DFT results

CsCl-type RuAl(110)/12.7 N atoms per nm²/CsCl-type RuAl(110) junction, listed from the bottom up, close-packed rows parallel
functional: DFT (r2SCAN)
remark: an idealized interface; a lower structure may exist
mean Bader charge of the interlayer's N atoms: -1.77 e
shortest N-Al distance: 1.82 Å
shortest N-Ru distance: 1.92 Å